First-principles data

DFT (r2SCAN) run on ordered W0.5Mo0.5O3 [Cmm2, #35], uniaxially strained by -3% along [001] finished: longest distance from Mo to its first shell of neighbours = 1.766 Å, mean transverse strain = 1.347 %
rev-vdW-DF2 run on CrMoO6 [P21/m], -0.75% biaxial strain in the (001) plane finished: longest distance from Mo to its first shell of neighbours = 1.913 Å, strain normal to the (001) plane = 1.137 %
DFT (PBE) run on tungsten molybdenum silicide W2MoSi6 [C222, #21], uniaxially strained by +0.5% along [001] finished: longest distance from Mo to its first shell of neighbours = 2.692 Å, mean transverse strain = -0.136 %
DFT (PBE) run on titanium molybdenum chromium boride TiMo2CrB4 [Amm2, #38], +1% (100) biaxial strain finished: longest distance from Mo to its first shell of neighbours = 2.443 Å, strain normal to the (100) plane = -0.489 %
PBE+D3(BJ) run on Mo3ReS8 [Pmm2], +1% biaxial strain in the (010) plane finished: longest distance from Mo to its first shell of neighbours = 2.444 Å, strain normal to the (010) plane = -0.458 %
DFT-LDA run on Hf3MoN4 [Pmn21], +0.8% uniaxial strain along [001] finished: longest distance from Mo to its first shell of neighbours = 2.264 Å, mean transverse strain = -0.169 %
DFT (r2SCAN) run on ordered W0.25Mo0.75N [P2/m, #10], +1.2% (010) biaxial strain finished: longest distance from Mo to its first shell of neighbours = 2.210 Å, strain normal to the (010) plane = -0.866 %
DFT (PBEsol) run on molybdenum chromium nitride Mo3CrN4 [C2/m, #12], under an applied pressure of 5 GPa finished: longest distance from Mo to its first shell of neighbours = 2.149 Å, change in volume = -1.347 %
PBE+D3(BJ) run on ordered W0.5Mo0.5Se2 [P21/m, #11], uniaxially strained by -1.2% along [100] finished: longest distance from Mo to its first shell of neighbours = 2.783 Å, mean transverse strain = 0.328 %
PBE+D3(BJ) run on ordered W0.5Mo0.5SSe [Pm, #6], +3% (001) biaxial strain finished: longest distance from Mo to its first shell of neighbours = 2.544 Å, strain normal to the (001) plane = -1.636 %
r2SCAN+D3(BJ) run on ordered MoS0.25Se0.25Te1.5 [Pm, #6], uniaxially strained by -1% along [010] finished: longest distance from Mo to its first shell of neighbours = 2.724 Å, mean transverse strain = 0.206 %
DFT (PBE) run on Nb3Mo2CN4 [Amm2, #38], +0.75% (001) biaxial strain finished: longest distance from Mo to its first shell of neighbours = 2.224 Å, strain normal to the (001) plane = -0.404 %
PBE+D3(BJ) run on ordered MoS1.5Se0.25Te0.25 [Pm, #6], under an applied pressure of 4 GPa finished: longest distance from Mo to its first shell of neighbours = 2.683 Å, change in volume = -5.838 %
DFT (r2SCAN) run on intermetallic W2Mo2Ru3Rh [Pm, #6], uniaxially strained by -2.4% along [100] finished: longest distance from Mo to its first shell of neighbours = 2.789 Å, mean transverse strain = 0.842 %
DFT (PBE) run on tungsten molybdenum oxide WMoO5 [Amm2, #38], -1% (100) biaxial strain finished: longest distance from Mo to its first shell of neighbours = 2.188 Å, strain normal to the (100) plane = 0.119 %
PBE+D3(BJ) run on ordered NbW0.5Mo0.5S4 [Cm, #8], -2.4% (100) biaxial strain finished: longest distance from Mo to its first shell of neighbours = 2.402 Å, strain normal to the (100) plane = 0.805 %
DFT (PBEsol) run on NbMoO5 [Amm2], -1% uniaxial strain along [001] finished: longest distance from Mo to its first shell of neighbours = 2.065 Å, mean transverse strain = 0.278 %
DFT (PBE) run on WMo [Cmmm], -1% biaxial strain in the (100) plane finished: longest distance from Mo to its first shell of neighbours = 2.737 Å, strain normal to the (100) plane = 0.717 %
rev-vdW-DF2 run on W2SnMoSe4Te4 [Cm, #8], +1% (100) biaxial strain finished: longest distance from Mo to its first shell of neighbours = 3.016 Å, strain normal to the (100) plane = -0.729 %
DFT (PBE) run on W2MoO9 [Cmmm], -2% uniaxial strain along [100] finished: longest distance from Mo to its first shell of neighbours = 1.916 Å, mean transverse strain = 0.272 %
DFT (PBEsol) run on ordered W0.5Mo0.5GeSi [C2/m, #12], -1.5% (010) biaxial strain finished: longest distance from Mo to its first shell of neighbours = 2.649 Å, strain normal to the (010) plane = 0.846 %
DFT (PBEsol) run on tantalum niobium molybdenum carbide Ta2Nb2Mo2C3 [C2/m, #12], -3% (001) biaxial strain finished: longest distance from Mo to its first shell of neighbours = 2.154 Å, strain normal to the (001) plane = 1.849 %
DFT (PBE) run on WMoGeSi3 [Amm2], +1% uniaxial strain along [100] finished: longest distance from Mo to its first shell of neighbours = 2.663 Å, mean transverse strain = -0.138 %
DFT (PBE) run on Hf2MoMnAl2 [Amm2] finished: longest distance from Mo to its first shell of neighbours = 3.055 Å